First-principles data

Calculations on VFe2Ni2 (C2/m) with PBEsol (remark: not the ground state; doubtful) yield a DOS within ~0.4 eV of EF of 1.237 states/eV per atom, a spin polarisation in the vicinity of the Fermi level of -17.14 % and a largest atomic spin magnetic moment of 1.946 μ_B.
Calculations on monoclinic NaLiTiCrSe₄ (P2, #3) (2/2 superlattice) with LAK (remark: doubtful) yield a DOS within ~0.4 eV of EF of 0.218 states/eV per atom.
With r2SCAN+SOC, we obtain for tetragonal DyCuOTe (P4/nmm, #129) a DOS within ~0.4 eV of EF of 0.548 states/eV per atom, a largest atomic spin magnetic moment of 4.643 μ_B and a magnitude of the largest atomic orbital magnetic moment of 0.825 μ_B.
With optB86b-vdW, we obtain for orthorhombic TaAlSi (Pmn2₁, #31) (2/2 superlattice) a DOS within ~0.4 eV of EF of 0.342 states/eV per atom.